DFT results

otherwise H-passivated Si(001)-2×1 surface, reaction SiH3CH3(g) → SiH2CH3* + H* (dissociative adsorption; SiH2CH3 goes to the Ge atom and H to the Si atom) at the two atoms of one dimer (bare Si and bare Ge), 2.36 nm² surface cell | ωB97M-V//r2SCAN+rVV10 (remark: r2SCAN+rVV10 missed its lab check on barriers) | E_a from the adsorbed state: 0.45 eV | transition-state energy relative to the separated reactants: -0.16 eV | ΔE‡_rev: 2.15 eV
amorphous In-Zn-O with In:Zn = 1:3, Zn atom (bonded to 5 O; 2.73 Å from the defect) at an O vacancy holding two H (charge +2; as one H on metal and a hydroxyl; the missing O was bonded to 1 In and 3 Zn; nearest metals Zn at 1.9 Å, Zn at 1.9 Å, In at 2.4 Å, Zn at 2.5 Å and Zn at 3.0 Å) | r2SCAN (remark: not checked against measurements; a learned potential made the glass; without the cell's charged background, about 0.2 eV higher per unit of positive charge; with the core hole its sign may differ) | initial-state ΔBE(Zn 1s) vs. the Zn mean in the defect-free film: 0.12 eV | initial-state Zn 1s core-level shift (CLS) from the same atom's binding energy in the pristine structure: 0.33 eV
InAs (F-43m), Al on In's site at the coherent twin boundary on (111), a rotation twin, charge 0 | r2SCAN | QTAIM charge of Al in the site adjacent to the fault plane: 2.06 e | nearest-neighbour distance of Al at the site closest to the fault plane: 2.496 Å | Q_Bader(Al), far from the fault: 2.06 e | distance between Al and its closest neighboring atom, far from the fault: 2.494 Å | relaxation volume far from the fault: -12.9 Å3
the reaction Mo(NH)F4* → Mo(HF)NF3* on Mo/N-terminated β-Mo2N(001) | optB88-vdW//rev-vdW-DF2 (remark: this method puts whole depositions too far uphill) | surface reaction energy ΔE, each adsorbate in its own cell: 1.14 eV
O vacancy in amorphous In–Ga–Zn–O with a cation ratio In:Ga:Zn of 1:3:6, realization no. 2 of the 154-atom cell | r2SCAN + transition-state theory (remark: a learned potential made the glass; not checked against measurements; corrected for the glass's own relaxation) | E_a of defect diffusion in charge state +2, 100–400 °C: 1.69 eV | log₁₀(D₀ / cm² s⁻¹) for charge state +2, 100–400 °C: -0.9
amorphous Al2O3 at 7.2 OH per nm² with surface O-WF5* formed via O-H* + WF6 → O-WF5* + HF, reaction WF5* + H2 → WHF4* + HF, 1.11 nm² periodic slab, gas held at 10 Pa | transition-state theory on HSE06-D3(BJ)//r2SCAN+rVV10 (remark: not checked against measurements; one patch of a glass that a learned potential made; the precursor's own reaction is doubtful; the slab has a lower form) | log10(r_net / s⁻¹) per site at 150 °C, competing reactions neglected: -17.3 | log10(r_net / s⁻¹) per site at 250 °C, competing reactions neglected: -13.6 | log10(r_net / s⁻¹) per site at 350 °C, competing reactions neglected: -11.1 | log10(r_net / s⁻¹) per site at 450 °C, competing reactions neglected: -9.2
amorphous In-Ga-Zn oxide (In:Ga:Zn = 4:1:1), O atom (bonded to 3 In and 1 Zn; 2.65 Å from the defect) at interstitial H (charge -1; as H on metal; nearest metals In at 1.8 Å, Zn at 2.1 Å, In at 2.6 Å, Zn at 2.8 Å and In at 3.0 Å) | r2SCAN (remark: such values missed their lab check; a learned potential made the glass; usually not the lowest form at this charge) | electric quadrupole coupling constant C_Q of the O-17 nucleus: 2.06 MHz | asymmetry η_Q of the quadrupole coupling tensor: 0.57
outward diffusion of H at the Si-terminated tetragonal MoSi2(112) surface, 1.2 H atoms/nm², from its most stable site 2.15 to 4.3 Å deep to that up to 2.15 Å deep | rev-vdW-DF2 (remark: not checked against measurements) | overall classical barrier height (ZPE excluded): 0.08 eV | ΔE_ZPE (transition state minus initial state): -0.04 eV | pre-exponential factor at 300 °C: 1.1e+13 s⁻¹
the transition state of the gas-phase addition WOF4 + BH3 → WH(BH2O)F4, singlet path, step 1 of 2 | ωB97X-D3(BJ) | absolute frequency of the imaginary mode: 159 cm-1 | net charge of the first reactant fragment from Hirshfeld population analysis: 0.16 e
β-Ga2O3, Co at the Ga position, charge -1, spin 3/2, on the Ga site with 6 O at a mean 2.00 Å, about Cs symmetry, nucleus: Co with 6 O at 2.00 to 2.18 Å, part of the defect and with the most spin | r2SCAN on HSE06 geometries | N↑ − N↓ in the atom's Voronoi cell: 2.680 electrons
gaseous MoO2Cl2(py), name: dichlorodioxo(pyridine)molybdenum | ωB97X-D3(BJ) | net atomic charge of molybdenum in the Hirshfeld scheme: 0.84 e | charge on each oxygen atom by Hirshfeld partitioning: -0.32 e | minimum Hirshfeld charge on a single Cl atom: -0.25 e | highest Hirshfeld charge on any Cl atom: -0.22 e | Hirshfeld charge on the pyridine ligand: 0.28 e
WCl6* + H* -> WCl5* + HCl* step on the Si-terminated tetragonal WSi2(112) slab | RPBE//rev-vdW-DF2 (remark: only an estimate, as no saddle converged) | barrier height from the separately adsorbed reactants: 1.22 eV
am-InGaZnO4 with a surface OH concentration of 6.9 per nm², surface Zn atom (bonded to 3 O, and to O of the adsorbate; 1.1 Å below the adsorbate-free surface's top heavy atom) beside the adsorbed product of the step O-ZnEt* + H2O → O-Zn(OH)* + C2H6 (earlier: ZnEt2 binds at O-H and loses Et as C2H6), adsorbed at an areal density of 0.86/nm² | r2SCAN ΔSCF on r2SCAN+rVV10 geometries (remark: its lab check passed, but had no case like this; one small patch, and a learned potential made the glass; the surface is metastable, as it has a lower form; the product may have lower forms) | Zn 2p3/2 relative binding energy (substrate line set to zero): 0.36 eV | Zn 2p3/2 XPS shift due to initial-state effects, measured from the substrate's own peak: -0.09 eV | final-state relaxation term in BE(Zn 2p3/2) − BE(substrate Zn 2p3/2): 0.45 eV
amorphous InGaZnO_x (In/Ga/Zn molar ratio 3/1/2), O atom (bonded to 1 In and 2 Ga; 2.82 Å from the defect) at an O vacancy holding two H (charge 0; as two H on metals; the missing O was bonded to 2 In, 1 Ga and 1 Zn; nearest metals In at 2.1 Å, In at 2.1 Å, Ga at 2.3 Å, Zn at 2.8 Å and Ga at 3.3 Å) | HSE06 on r2SCAN geometries (remark: such values missed their lab check; a learned potential made the glass; includes a lasting rearrangement of the glass) | electric quadrupole coupling constant C_Q of the O-17 nucleus: 5.33 MHz
[Ta(C2H2O3)(OH)3(H2O)] in water, octahedral, singlet, ligand bound by 1 alcohol O and 1 carboxyl O; ligand, in any protonation state: glycolate | ωB97M-V/SMD//B3LYP-D4 with 12 explicit outer waters | sum of IAO charges on the outer-shell water molecules: 0.17 e
β-Si3N4(0001) terminated with 6.0 NH2 and 6.0 NH groups per nm², reaction N-H* + Si2Cl6 → N-Si(SiCl3)Cl2* + HCl (first ligand exchange; SiCl3 = trichlorosilyl), 1.50 nm² surface cell | transition-state theory on ωB97M-V//r2SCAN+rVV10 (remark: r2SCAN+rVV10 missed its lab check on barriers) | log10 r (r in s⁻¹ per free site), from the gas phase at 1 Torr and 100 °C: 2.3 | log10 r (r in s⁻¹ per free site), from the gas phase at 1 Torr and 200 °C: 1.6 | log10 r (r in s⁻¹ per free site), from the gas phase at 1 Torr and 300 °C: 1.2 | log10 r (r in s⁻¹ per free site), from the gas phase at 1 Torr and 400 °C: 0.9 | log10 of the rate constant in s⁻¹ from the adsorbed state at 100 °C: 5.9 | log10 of the rate constant in s⁻¹ from the adsorbed state at 200 °C: 7.4
Au/Ag(111) (single adatom) | PBEsol (remark: the same calculation in r2SCAN+rVV10 missed its lab check on metal adatoms) | adsorption energy relative to the free atom (negative = bound): -2.984 eV
TiSi2(001) (Strukturbericht C54, clean surface), C atom (bonded to 3 H and N; one of 4 alike) of intact adsorbed SiMe2(NMe2)2, adsorbed at an areal density of 0.64/nm² | r2SCAN ΔSCF on r2SCAN+rVV10 geometries (remark: not checked against measurements; the thin slab distorts; the surface is metastable, as it has a lower form) | E_B(C 1s) + Φ(adsorbate-free surface) − E_B(C 1s, C bonded to 3 H and N in SiMe2(NMe2)2 gas): -0.94 eV | initial-state part of the C 1s shift (relative to C bonded to 3 H and N in gaseous SiMe2(NMe2)2, after adding the adsorbate-free surface's work function): 1.23 eV | final-state (screening) part of the C 1s shift (relative to C bonded to 3 H and N in gaseous SiMe2(NMe2)2, after adding the adsorbate-free surface's work function): -2.17 eV
amorphous indium gallium oxide (1:5 In:Ga) with one O replaced by F, site mean, E_F set to the CBM, μ values = ½E(F2) and ½E(O2) | HSE06 (relaxed in HSE06) (remark: a learned potential made the glass; not checked against measurements; some of its traps are shallow in r2SCAN, and may ionise in a larger cell) | charged-state formation energy (q = -1): 0.62 eV
random diamond-cubic Si0.917Sn0.083 alloy | r2SCAN | cell length a: 5.534 Å | average Si-Si nearest-neighbor distance: 2.369 Å | ⟨d(Si-Sn)⟩: 2.549 Å | average Sn-Sn nearest-neighbor distance: 2.718 Å
Gd-doped polar orthorhombic HfO2 (Pca2₁) with Gd on 6.25% of cation sites and charge-compensating vacancies on 1.56% of O sites, (111)-oriented film at -1% biaxial strain, single Hf30Gd2O63 special quasirandom structure | LDA (remark: not checked against measurements) | mean static dielectric constant at fixed strain: 20.8 | out-of-plane static dielectric constant at fixed strain: 21.3 | average high-frequency dielectric constant ε_∞: 5.11 | static k value along the long a-axis at fixed strain: 18.5 | ε_22^S (static): 22.5 | static dielectric tensor component ε_33 at fixed strain, with 3 along the polar axis c: 21.5
methylated amorphous SiO2 with 2.8 Si-CH3/nm² and 1.4 OH/nm² (model of SiOCH), reaction O-H* + Ru(PhEt)(Et-chd) → O-Ru(PhEt)(Et-chd·H)* (Ru(PhEt)(Et-chd) = (1-ethyl-1,4-cyclohexadiene)(ethylbenzene)ruthenium) at a full inhibitor layer of bis(dimethylamino)dimethylsilane (bound by SiMe2(NMe2)2 + H* → SiC4H12N* + C2H7N; 0.7 per nm²), 1.45 nm² periodic slab, gas held at 10 Pa | transition-state theory on r2SCAN+rVV10 (remark: not checked against measurements; one patch of a glass that a learned potential made; the slab may have a lower form; with estimated vibrations) | Arrhenius activation energy E_a with the adsorbed state as initial state, T = 250 °C: 1.85 eV | log10 of the prefactor of the reaction from the adsorbed state in s⁻¹ at 250 °C: 12.6 | log k (base 10, k in s⁻¹) for the surface reaction from the adsorbed state at 250 °C: -5.2 | decadic logarithm of the reverse reaction rate constant, k in s⁻¹, at 250 °C: 1.8 | log10 of the site-normalized forward reaction rate in s⁻¹ at 250 °C, treating the reaction as irreversible: -14.4
Ta(110) with N at the transition state for inward diffusion, between the most favorable site in the first 2.15 Å below the surface and the most favorable one 2.15–4.3 Å down, 1.6 N atoms/nm² | rev-vdW-DF2 | largest shift in a host atom's position: 0.22 Å | elastic energy of the host crystal: 0.81 eV
Zr2Rh (I4/mcm), r2SCAN structure | HSE06 + Boltzmann transport with a constant mean free path (remark: not checked against measurements; the lattice has imaginary phonons at 295 K in one or more functionals) | three-axis average of the transverse orbital MR at a field-mean free path product of 100 T nm: 1.8 % | three-axis average of the transverse orbital MR at a field-mean free path product of 1000 T nm: 51 % | relative resistivity change from orbital motion in a longitudinal magnetic field, averaged over three axes at Bℓ = 100 T nm: 0.85 % | relative resistivity change from orbital motion in a longitudinal magnetic field, averaged over three axes at Bℓ = 1000 T nm: 17 %
arsenic–rubidium neutral-atom pair in isolation, zero of energy at infinitely separated atoms, lowest electronic state obtained | scalar-relativistic PBE0 (remark: not checked against measurements) | potential energy of interaction with the atoms 2.2 Å apart: 1.526 eV | potential energy of interaction with the atoms 2.4 Å apart: 0.276 eV | potential energy of interaction with the atoms 2.6 Å apart: -0.476 eV | potential energy of interaction with the atoms 2.8 Å apart: -0.868 eV
Pt_n (n = 3) on O-precovered Ru(0001) (¼ ML O in hcp hollows, 2×2 periodicity), unreacted on the surface | RPBE (remark: the same calculation in r2SCAN+rVV10 missed its lab check) | energy of the heaped or upright form less the flat-lying form: 0.86 eV
gaseous C4F10, name: decafluorobutane | r2SCAN-D4//ωB97X-D3(BJ) (remark: not checked against measurements) | adiabatic electron affinity (anion strongly elongated): 0.27 eV | E(neutral) − E(anion) at the optimised anion geometry (strongly stretched): 3.02 eV
anion dissociation (InOI⁻ → InO⁻ + I, gas phase) | ωB97M-V//ωB97X-D3(BJ) (remark: not checked against measurements) | D(0 K): 2.04 eV
C (Fd-3m), As on a lattice site paired with interstitial C, charge 0, Cs symmetry, local vibrational mode: the highest of 4 found about its light atoms, mainly a stretch of C-C | HSE06 at r2SCAN's lattice (remark: the defect's name may not fit its relaxed structure; the defect has a further local mode, which wasn't calculated) | harmonic frequency: 1859 cm-1
bare tungsten(110), MoCl5 adsorbed on a full inhibitor layer of butylamine (bound by BuNH2 → C4H10N* + ½ H2; 6.1 per nm²), 1.48 nm² supercell | transition-state theory on r2SCAN+rVV10 (remark: not checked against measurements; each molecule is taken to wait as the bound ion; the adsorbed precursor is ionized, so this holds only at about one per cell; with estimated vibrations) | k_B T² d ln k_des/dT for molecular desorption at 400 °C: 1.46 eV | log10 A (s⁻¹), molecular desorption, 400 °C: 16.8 | log10 of the molecular desorption rate constant in s⁻¹ at 250 °C: 2.7 | log10 of the molecular desorption rate constant in s⁻¹ at 400 °C: 5.9 | log10 of the molecular desorption rate constant in s⁻¹ at 550 °C: 7.9
ion-pair production in the gas phase (e + AlH3(PH3) → PH3⁺ + AlH3⁻ + e) | ωB97M-V//ωB97X-D3(BJ) (remark: not checked against measurements) | thermochemical threshold E_th(0 K): 10.11 eV
Ni(CO)4_ads → Ni(CO)3_ads + CO_ads on the Al/Ni-terminated (110) face of NiAl (areal density of preadsorbed Ni = 22.4 nm⁻²), surface cell area 0.94 nm² | rev-vdW-DF2 (remark: this method missed its lab check on clean surfaces' barriers; the surface itself rearranges; an adsorbed state may be short-lived; it may split as it lands) | activation barrier relative to the adsorbed reactant: 0.35 eV